Calculated properties

Formula & Space group & Case & Method & Remark & Isotropic hyperfine constant a of ⁵⁵Mn [MHz] & A$_{aniso}$(⁵⁵Mn) (A∥ = A$_{iso}$ + 2A_aniso) [MHz] \\
\hline
hexagonal GaN & - & V$_{N}$-Mn$_{Ga}$ associate, charge 0, spin 5/2, about Cs symmetry, nucleus: Mn with 3 N at 2.06 Å, part of the defect and with the most spin & DD-PBE0 on HSE06 geometries & transition-metal guests' couplings missed their lab check; the orbital term is left out, and may be large & -79.2 & -4.71 \\
hafnon (HfSiO$_{4}$) & - & Mn$_{Hf}$, charge +2, spin 5/2, about Cs symmetry, nucleus: Mn with 6 O at 1.85 to 2.07 Å, part of the defect and with the most spin & r²SCAN on HSE06 geometries & transition-metal guests' couplings missed their lab check; the orbital term is left out, and may be large & -76.4 & 1.82 \\
wurtzite AlN & P63mc & Mn on Al's site, charge 0, spin 2, about C3v symmetry, nucleus: Mn with 4 N at 1.91 to 1.99 Å, part of the defect and with the most spin & r²SCAN on HSE06 geometries & transition-metal guests' couplings missed their lab check; the orbital term is left out, and may be large & -73.8 & -30.4 \\
zinc-blende SiGe & F-43m & Mn on Si's site, an ordered alloy, charge 0, spin 3/2, about C3v symmetry, nucleus: Mn with 4 Ge at 2.45 to 2.51 Å, part of the defect and with the most spin & PBEsol on HSE06 geometries & transition-metal guests' couplings missed their lab check; may be spin-contaminated; sensitive to the k-mesh; the orbital term is left out, and may be large & -38.0 & 12.4 \\